Computed values

compound, space group, case, functional, remark, result
monoclinic PdTa2S6, C2/m, -, DFT (LDA), -, density of states within about 0.2 eV of the Fermi level 0.145 states/eV per atom
cubic BiTl (110), F-43m, 9.7-Å-thick slab, rVV10, "doubtful: the cells may differ in a second way, such as a distortion that only some of them made, so their differences needn't come from the stated change", density of states within about 0.2 eV of the Fermi level 0.157 states/eV per atom
CoMoS2Se2, Cm, -, r²SCAN+rVV10, -, density of states within about 0.2 eV of the Fermi level 0.682 states/eV per atom
hexagonal AlNb4TiC2 (11-20), P-6m2, 6.1-Å-thick slab, vdW-DF-cx, -, density of states within about 0.2 eV of the Fermi level 0.893 states/eV per atom
MgIn2, C2/m, -, DFT (LDA), -, density of states within about 0.2 eV of the Fermi level 0.406 states/eV per atom; mean Fermi velocity 11.54 10⁵ m/s
hexagonal MoN, P6_3/mmc, -, AM05, -, density of states within about 0.2 eV of the Fermi level 0.399 states/eV per atom
orthorhombic NiPdGeSi, Pmm2, -, DFT-r2SCAN, -, density of states within about 0.2 eV of the Fermi level 0.275 states/eV per atom; mean Fermi velocity 6.584 10⁵ m/s
monoclinic VAlTe4, P2/m, -, DFT (LDA), -, density of states within about 0.2 eV of the Fermi level 0.663 states/eV per atom; spin polarisation near the Fermi level 11.97 %; largest spin moment on one atom 0.330 μB
TaNbC2, P-6m2, "(11-20) surface, 5.5 Å film", DFT (LDA), -, density of states within about 0.2 eV of the Fermi level 0.277 states/eV per atom
HfTaCN, R3m, "(11-20) surface, 4.7 Å film", rev-vdW-DF2, -, density of states within about 0.2 eV of the Fermi level 0.521 states/eV per atom
cubic Rb2SbCl6 (111), Fm-3m, 5.8-Å-thick slab, DFT-PBEsol, -, density of states within about 0.2 eV of the Fermi level 0.377 states/eV per atom
orthorhombic Nb2Ta2HfC5 (010), Imm2, 6.7-Å-thick slab, DFT-r2SCAN, "doubtful: the k-mesh, or the interpolation on it, may be too coarse", density of states within about 0.2 eV of the Fermi level 0.281 states/eV per atom
Ru2Ni, P-3m1, "(11-20) surface, 5.3 Å film", AM05, -, density of states within about 0.2 eV of the Fermi level 1.477 states/eV per atom
orthorhombic W2C (001), Pbcn, 7.8-Å-thick slab, DFT-PBEsol, -, density of states within about 0.2 eV of the Fermi level 0.625 states/eV per atom
rock-salt BiSc (001), -, 14.9-Å-thick slab, DFT-PBEsol, -, density of states within about 0.2 eV of the Fermi level 0.178 states/eV per atom
RuCuAl4, I422, -, DFT-r2SCAN, -, density of states within about 0.2 eV of the Fermi level 0.461 states/eV per atom